HfTaTi2Se8 (#8), two-dimensional crystal, 1 layer | r2SCAN+SOC | density of states within about 0.2 eV of the Fermi level 0.395 states/eV per atom
L21 ScPd2In(110), 6.9 Å film | HSE06 | density of states within about 0.2 eV of the Fermi level 0.465 states/eV per atom
Pt2CuZn (#166) | v2-sregTM | density of states within about 0.2 eV of the Fermi level 0.475 states/eV per atom | mean Fermi velocity 7.054 10⁵ m/s
NiTi (P21/m), (001) surface, 9.3 Å film | WC | density of states within about 0.2 eV of the Fermi level 0.792 states/eV per atom
CaPdAs2(001) (#63), 6.9 Å film | HSE03 | density of states within about 0.2 eV of the Fermi level 0.431 states/eV per atom
BaHfAu2Ga2(11-20) (#187), 4.4 Å film | r2SCAN | density of states within about 0.2 eV of the Fermi level 0.638 states/eV per atom
Ti2Co (I4/mmm), (110) surface, 10.4 Å film | PBEsol | density of states within about 0.2 eV of the Fermi level 1.141 states/eV per atom | spin polarisation near the Fermi level 1.22 % | largest spin moment on one atom 0.111 μB
Rh5Zn4Si(101) (#123), 8.7 Å film | HISS | density of states within about 0.2 eV of the Fermi level 0.300 states/eV per atom